Computed values

Q: What does r2SCAN give for a Sr-for-Hf substitution ($\mathrm{Sr_{Hf}}$) in zircon-type hafnium silicate?
A: The minimum Sr–O interatomic distance in charge state 0 is 2.25 angstrom, the magnitude of the Sr displacement from its lattice site for defect charge 0 is 0.21 angstrom, the minimum Sr–O interatomic distance in charge state -1 is 2.26 angstrom, the magnitude of the Sr displacement from its lattice site for defect charge -1 is 0.07 angstrom, the minimum Sr–O interatomic distance in charge state -2 is 2.30 angstrom and the magnitude of the Sr displacement from its lattice site for defect charge -2 is 0.01 angstrom.

Q: What does r2SCAN give for Sr on Ti's site in tetragonal BaTiO3 (P4mm) (remark: the perfect host is probably unstable at 0 K)?
A: The minimum Sr–O interatomic distance in charge state 0 is 2.26 angstrom, the magnitude of the Sr displacement from its lattice site for defect charge 0 is 0.29 angstrom, the minimum Sr–O interatomic distance in charge state -2 is 2.25 angstrom and the magnitude of the Sr displacement from its lattice site for defect charge -2 is 0.07 angstrom.

Q: What does HSE06 give for Sr on Nb's site in ferroelectric LiNbO3 (R3c)?
A: The minimum Sr–O interatomic distance in charge state +3 is 2.40 angstrom, the magnitude of the Sr displacement from its lattice site for defect charge +3 is 0.20 angstrom, the minimum Sr–O interatomic distance in charge state +1 is 2.31 angstrom, the magnitude of the Sr displacement from its lattice site for defect charge +1 is 0.26 angstrom, the minimum Sr–O interatomic distance in charge state -1 is 2.28 angstrom and the magnitude of the Sr displacement from its lattice site for defect charge -1 is 0.25 angstrom.